Simulation summary

Compound, Symmetry, System, Functional, Remark, Result
TiSi2, Fddd, "C54 cell with b < a < c, [100] tension with full relaxation of lateral and shear stresses", DFT (r2SCAN), -, relative change in volume ΔV/V0 under 11.2% tensile strain 10.1 %; relative change in volume ΔV/V0 under 11.6% tensile strain 10.4 %; relative change in volume ΔV/V0 under 11.9% tensile strain 10.6 %; relative change in volume ΔV/V0 under 12.2% tensile strain 10.9 %; relative change in volume ΔV/V0 under 12.5% tensile strain 11.1 %
"P42/nmc tetragonal Hf0.5Zr0.5O2:(Ta,N), Ta on 3.12% of cation sites, N on 1.56% of anion sites", -, "stress-free, Zr16Hf15TaO63N SQS supercell, one configuration", r2SCAN+rVV10, -, ⟨Z*⟩ of Ta 5.81 e; ⟨Z*⟩ of Hf 5.34 e; ⟨Z*⟩ of Zr 5.42 e; ⟨Z*⟩ of O -2.69 e; ⟨Z*⟩ of N -3.18 e
amorphous InGaZnO4 surface with OH at an areal density of 6.9 nm⁻², -, "Zn atom (bonded to 2 O of the surface) of the adsorbed product of the step O-H* + O-ZnEt* → (O)2Zn* + C2H6 (earlier: ZnEt2 binds at O-H and loses Et as C2H6), areal coverage of 0.86 per square nanometer", r2SCAN ΔSCF on r2SCAN+rVV10 geometries, "its lab check passed, but had no case like this; one small patch, and a learned potential made the glass; the surface is metastable, as it has a lower form; its calibration, in a metal, may not carry over; the product may have lower forms", "Zn 2p3/2 BE (vs. E_vac of the adsorbate-free surface, one-point calibration to experiment) 1027.67 eV"
methyl-functionalized amorphous SiO2 (model of SiOCH) with 2.8 Si-CH3/nm² and 1.4 OH/nm², -, "tricarbonyl(trimethylenemethane)ruthenium adsorbed on a full inhibitor layer of butyl(dimethylamino)dimethylsilane (bound by SiMe2(nBu)(NMe2) + H* → SiC6H15* + C2H7N; 0.7 per nm²), lateral cell area: 1.45 nm²", transition-state theory on r2SCAN+rVV10, not checked against measurements; one patch of a glass that a learned potential made; the slab may have a lower form; with estimated vibrations, Arrhenius activation energy for molecular desorption (250 °C) 0.53 eV; log10 of the prefactor of molecular desorption in s⁻¹ at 250 °C 17.6; log10 of the first-order rate constant for molecular desorption in s⁻¹ at 150 °C 11.2; log10 of the first-order rate constant for molecular desorption in s⁻¹ at 250 °C 12.5
AlBr* dissociation to Al* and Br* on Al-terminated Al3Ta(110), -, -, RPBE//rev-vdW-DF2, this method puts whole depositions too far uphill; the surface itself rearranges, ΔE_rxn (species adsorbed separately) -0.36 eV
isolated neutral Xe–Pb atom pair, -, "lowest-energy electronic solution found, vs. two non-interacting atoms", scalar-relativistic r2SCAN, not checked against measurements, energy relative to the separated atoms at R = 0.9 Å 614.4 eV; energy relative to the separated atoms at R = 1 Å 392.9 eV; energy relative to the separated atoms at R = 1.1 Å 255.7 eV
BN, F-43m, "interstitial He atom at a coherent twin interface on the (111) plane, rotation twin, q = 0", HSE06 on r2SCAN geometries, not checked against measurements, minimum segregation energy over the fault sites (E_seg < 0 when bound) -0.732 eV
polar orthorhombic HfO2 with Ti substituting for 3.12% of the cations, -, "zero stress, single Hf31TiO64 SQS, lowest-energy unconstrained switching path found, 32 f.u. reversed", DFT (r2SCAN), not checked against measurements, polarization reversal barrier 65.1 meV per formula unit
polar o-HfO2 co-doped with cation-site Y (12.5%) and anion-site F (6.25%), -, "stress-free, Hf28Y4O60F4 SQS supercell, one configuration", r2SCAN+rVV10, -, ρ 9.764 g/cm^3; effective phonon frequency of the polar modes 304 cm-1
wurtzite Al0.67Sc0.33N with Ca on 2.08% of the cation sites and O on 2.08% of the anion sites, -, "stress-free, one quasi-random Al31Sc16CaN47O cell", r2SCAN+rVV10, -, "volume per cation 23.20 Å3; c/a ratio 1.522; mean dimensionless internal parameter, u 0.3973"
monoclinic HfO2, -, "S replacing O, minimum-energy configuration at every charge state", DD-r2SCAN, not checked against measurements, "defect relaxation volume for q = 0 2.8 Å3; strain derivative of the formation energy in charge state 0 under tensile biaxial strain in the (001) plane -290 meV/%; strain coefficient of the formation energy for uniaxial stress along [100], tension positive, charge state q = 0 -6 meV/%"
a shorted capacitor of wurtzite Al0.67Sc0.33N (0001) between Zr-ended ZrN(111) electrodes, -, "8 cation planes thick, ordered alloy with zigzag chains of the rarer cation, rock-salt ZrN strained to fit the film, abrupt single-domain model", r2SCAN+rVV10, not checked against measurements, zero-field surface-normal polarization of the local structure at mid-thickness (layered hexagonal P6₃/mmc phase taken as P = 0) 104.0 μC cm⁻²; electric flux density D at mid-thickness of the film 102.7 μC cm⁻²; relative change in out-of-plane lattice spacing from bulk to film center at the same in-plane lattice -0.2 %; bulk ⟨Δz⟩ (mean out-of-plane polar cation–anion offset) 0.50 Å
isolated neutral He–Pb atom pair, -, "lowest-energy electronic solution found, vs. two non-interacting atoms", scalar-relativistic Hartree-Fock, "not checked against measurements; lacks spin-orbit coupling, which matters here", energy relative to the separated atoms at R = 0.6 Å 170.4 eV; energy relative to the separated atoms at R = 0.7 Å 105.7 eV; energy relative to the separated atoms at R = 0.8 Å 67.87 eV; energy relative to the separated atoms at R = 0.9 Å 44.15 eV; energy relative to the separated atoms at R = 1 Å 28.91 eV; energy relative to the separated atoms at R = 1.1 Å 19.07 eV
"the aqueous oxidation of the Si-Si bond of Si(OH)2-Si on an edge of a ten-atom cage cut from silicon and capped with H, as on a (100) face (a cluster model of silicon) by HO2⁻", -, "3 further explicit waters, etchant at 1 mol/L, multistep oxidation", PBE0-D3(BJ)/SMD//B3LYP-D4, this method missed its lab check; the change with temperature is unreliable, common logarithm of the transition-state theory (TST) rate per bond per second in 1 molar etchant at 80 °C 6.6
isolated neutral Sn–Lu atom pair, -, "lowest-energy electronic solution found, vs. two non-interacting atoms", scalar-relativistic ωB97M-V, not checked against measurements, energy relative to the separated atoms at R = 0.9 Å 422.8 eV; energy relative to the separated atoms at R = 1 Å 267.7 eV; energy relative to the separated atoms at R = 1.1 Å 174.7 eV; energy relative to the separated atoms at R = 1.2 Å 116.0 eV; energy relative to the separated atoms at R = 1.3 Å 77.42 eV; energy relative to the separated atoms at R = 1.4 Å 51.67 eV
bare Co(0001), -, "surface Co atom (bonded to 9 Co, and to 2 O of the adsorbate; 0.2 Å above the adsorbate-free surface's top heavy atom) beside reacted H2O2 (split into 2 × OH (on Co)), coverage 1.19 per nm²", r2SCAN ΔSCF on r2SCAN+rVV10 geometries, other products may be lower; about the mean of a spin-split line, "Co 2p3/2 binding energy shift relative to the substrate peak -0.07 eV; Co 2p3/2 CLS in the initial-state approximation, relative to the substrate peak -0.22 eV; final-state contribution to the Co 2p3/2 core-level shift relative to the substrate peak 0.15 eV"
"initially bare Si(100), with buckled dimers (p(2×2)), after adding 10.2 Cl per nm²", -, "one impact of a neutral 25 eV Ar atom, incident along the normal, on a line that passes 1.55 Å from Cl 0.7 Å below the top and 1.81 Å from Cl 1.9 Å below the top, slab at 0 K, at the moment of the greatest force on the projectile", DFT (r2SCAN), "not checked against measurements; one trajectory, not a mean", potential energy with respect to the substrate at rest and the projectile at infinite separation 7.10 eV
pristine anatase TiO2(101), -, "reaction SiMe3(NMe2) → SiMe3* + NMe2* (dissociative adsorption), 1.16 nm² slab cell", r2SCAN+rVV10, -, Bader partial charge of the reacting titanium atom at the transition state 2.32 e; Bader partial charge of the reacting oxygen atom at the transition state -1.35 e; Bader partial charge of the reacting silicon atom at the transition state 2.98 e; Bader partial charge of the reacting nitrogen atom at the transition state -1.25 e
clean (110) surface of tungsten, -, "reaction MoCp2H2 → C10H11Mo* + H* (by C-H scission; MoCp2H2 = bis(cyclopentadienyl)dihydridomolybdenum) at a full inhibitor layer of bis(dimethylamino)dimethylsilane (bound by SiMe2(NMe2)2 → SiC4H12N* + C2H6N*; 1.3 per nm²), lateral cell area: 1.48 nm²", optB88-vdW//r2SCAN+rVV10, "not checked against measurements; an unconfirmed saddle; other bonds change too; the inhibitors move aside, over an unknown barrier; the top may be a constrained point on the way into the layer", ETS − E(separated reactants) 0.43 eV; activation energy Ea referenced to the adsorbed state 1.24 eV
an isolated pair of neutral S and Au atoms, -, "lowest electronic state found, relative to the separate atoms", scalar-relativistic ωB97M-V, not checked against measurements, energy relative to the separated atoms at R = 1.3 Å 31.73 eV; energy relative to the separated atoms at R = 1.4 Å 18.96 eV; energy relative to the separated atoms at R = 1.5 Å 10.66 eV; energy relative to the separated atoms at R = 1.6 Å 5.290 eV; energy relative to the separated atoms at R = 1.8 Å -0.242 eV; energy relative to the separated atoms at R = 2 Å -2.172 eV
"vacant N site close to the coherent, pseudomorphic Al0.25Ga0.75N/GaN(0001) interface", -, "4.1 Å into the Al0.25Ga0.75N from interface 2, the N face, (000-1), of GaN against Al0.25Ga0.75N, at a site bonded to 1 Al + 3 Ga", DFT (r2SCAN), one site in one model; shallow levels aren't counted, lowest-energy charge state over the entire GaN bandgap 1 e
gas-phase reaction SiH2(NMe2)2 → SiH3(NMe2) + MeN=CH2, -, -, CCSD(T)//PBE0-D3(BJ), not checked against measurements, ΔH_rxn at 298 K 157.6 kJ/mol
the aqueous cleavage of the Si-N bond of Si(NH2)2(OH)-NH2 (a cluster model of silicon nitride) by F⁻, -, "3 further explicit waters, etchant at 1 mol/L, associative path", DLPNO-CCSD(T)/CBS//B3LYP-D4 plus ωB97M-V/SMD solvation, this method missed its lab check; the change with temperature is unreliable; ωB97M-V's Si-N barriers are far below those from measured etch rates, common logarithm of the transition-state theory (TST) rate per bond per second in 1 molar etchant at 80 °C 1.4
CH2CCHCCH + O → CHCCHCCH + OH reaction with all species adsorbed on Mo(110), -, -, rev-vdW-DF2, not checked against measurements, ΔE_rxn (species adsorbed separately) 0.43 eV